First-principles data

zinc tin nitride (space group P3m1) was studied in HSE06 hybrid DFT, where its theoretical band gap equals 1.77 eV.

Within r2SCAN meta-GGA, Al4V2O9 (space group P-3c1) is found to have a theoretical band gap of 0.42 eV.